DFT results

We ran PW91 on beta-Ta (space group P4_2/mnm, #136) and found that its average DOS within approximately ±0.4 eV of the Fermi level is 0.902 states/eV per atom. When Hf5SnN6 (space group C2/m, #12) (biaxially strained by +2.4% in the (010) plane) is calculated with SCAN, the average DOS within approximately ±0.4 eV of the Fermi level is 0.275 states/eV per atom. When delta-MoN (space group P6_3mc, #186) is calculated with LDA, the average DOS within approximately ±0.4 eV of the Fermi level is 0.392 states/eV per atom. When Nb4CN3 (space group P3m1, #156) is calculated with LDA, the average DOS within approximately ±0.4 eV of the Fermi level is 0.406 states/eV per atom.